Experimentally, GaP (F-43m) has a defect level above the valence band of 0.41 eV (for Co, acceptor, Ga site), a defect level below the conduction band of 0.33 eV (for Co, acceptor, one of two levels), a defect level above the valence band of 2.02 eV (for Co, double acceptor (2-/-), substitutional on cation site) and a defect level below the conduction band of 0.33 eV (for Co, second acceptor, substitutional). Calculations on a Co_Ga center in zincblende GaP (F4̄3m, cubic) with r²SCAN with HSE06 band edges (remark: less sure for a partly filled d or f shell; this method missed its lab check) yield an acceptor level (0/−) above E_v of 0.30 eV, an acceptor level (0/−) below E_c of 1.96 eV, a double acceptor level (−/2−) above E_v of 1.93 eV and a double acceptor level (−/2−) below E_c of 0.33 eV. With RPBE on rescaled r²SCAN geometries, we obtain for an extra Cl atom in amorphous Ti37Al27C36 (in one cell, at the highest saddle of the easiest endless path, with nearby atoms Al 2.13, Al 2.28, Ti 2.35 Å away, without zero-point energy) (remark: not checked against measurements; for H in metallic glasses such barriers are mostly above the measured ones; a learned potential made the glass) a permeability activation energy E_Φ per atom referenced to Cl₂(g) of 2.02 eV and a diffusion barrier of 2.52 eV. Calculations on the gas-phase dissociative ionization e⁻ + Zn(EtCp) → Zn⁺ + EtCp + 2 e⁻ with PBE0-D3(BJ)//ωB97X-D3(BJ) (remark: not checked against measurements) yield a 0 K thermochemical threshold energy of 9.90 eV. With DFT-HSE06, we obtain for N on O's site next to a vacancy of Zn in wurtzite ZnO (P63mc) (charge +1, spin 1, about C1 symmetry, nucleus: O with 4 Zn at 1.93 to 2.00 Å, 3.18 Å from the atom with the most spin) a principal component of A(¹⁷O) with the smallest absolute value of -2.42 MHz, a ¹⁷O HFC principal value A_ii (second largest in magnitude) of -2.45 MHz, a largest-magnitude principal value of the ¹⁷O hyperfine tensor of -6.78 MHz and an A_iso^core(¹⁷O) of 1.00 MHz. Calculations on B on Al's site next to a vacancy of N in wurtzite AlN (P63mc) (charge +3, atom: Al with 4 N at 1.82 to 2.21 Å and 2 Al at 2.64 Å, 2.6 Å from the defect) with DFT-r2SCAN yield an Al Bader charge q (ground state) of 2.37 e and a Bader charge difference Δq of Al (defective minus pristine crystal) of -0.03 e. With ωB97X-D3(BJ), we obtain for gaseous AlMe2(OiPr) (name: isopropoxodimethylaluminium (DMAI)) an Al Hirshfeld charge of 0.61 e, a Hirshfeld partial charge on each Me ligand of -0.18 e and a net Hirshfeld charge on the OiPr ligand of -0.25 e. Calculations on the reaction O-H* + TiBr4 → O-TiBr3* + HBr on methylated amorphous SiO₂ with 2.8 × 10¹⁴ Si-CH₃/cm² and 1.4 × 10¹⁴ OH/cm² (SiOCH model) (supercell area 1.45 nm², p_gas = 10 Pa) with transition-state theory on HSE06-D3(BJ)//r²SCAN+rVV10 (remark: not checked against measurements; one patch of a glass that a learned potential made; the slab may have a lower form) yield a k_B T² d ln k_des/dT for the gaseous product at 250 °C of 0.30 eV and a log10 of the desorption rate constant of the gaseous product in s⁻¹ at 250 °C of 11.0. With DFT-HSE06, we obtain for polar orthorhombic (Pca21) ZrO2 with Gd on 6.25% of the cation sites and Nb on 6.25% of the cation sites (stress-free, one quasi-random Zr28Gd2Nb2O64 cell, single domain, axis 1 the long one and 3 along the polarization as counted from fluorite) (remark: not checked against measurements) a piezoelectric tensor element e33 of -1.56 C/m2, a piezoelectric tensor element e31 of -2.39 C/m2, a piezoelectric tensor element e32 of -1.95 C/m2, a piezoelectric tensor element e15 of -0.37 C/m2 and a piezoelectric tensor element e24 of 0.72 C/m2. Calculations on GaN:Mg,Zr (25 and 25 cat%, respectively), layered hexagonal structure with the layers fixed flat (0 GPa, Ga₂₄Mg₁₂Zr₁₂N₄₈ quasirandom supercell, single configuration) with DFT-r2SCAN (remark: not checked against measurements) yield an energy relative to the wurtzite phase of 129.3 meV per formula unit. With r²SCAN with spin–orbit coupling, we obtain for L12 Pt3Sn (Pm-3m) (r2SCAN structure) (remark: the lattice has imaginary phonons at 295 K in one or more functionals) a ρ₀ × λ, isotropic constant electron mean free path of 37.0 ×10⁻¹⁶ Ω m². Calculations on a surface Mo atom (bonded to 2 O and 10 Mo, and to N of the adsorbate; 1.0 Å below the adsorbate-free surface's top heavy atom) beside reacted ZrCp(NMe2)3 (split into C9H17N2Zr (on Mo and O) and C2H6N (on Mo)) on Mo(110)-(2×1) with 0.5 ML of O in threefold hollow sites (coverage 0.89 × 10¹⁴ cm⁻²) with r²SCAN+rVV10 (remark: other products may be lower) yield a minimum Mo–O bond length of 2.09 Å, a largest bonded Mo–O distance of 2.11 Å, a length of the shortest molybdenum–molybdenum bond of 2.57 Å, a longest Mo–Mo bond length of 3.25 Å and a d(Mo–N_ads) of 2.21 Å. Calculations on the Cu interstitial at an extrinsic (111) SF in cubic Ge (Fd3̄m, cubic) (defect charge of +1) with PBEsol on rescaled r²SCAN geometries (VASP) (remark: not checked against measurements) yield a minimum segregation energy over sites in or beside the fault (negative for attraction) of -0.070 eV.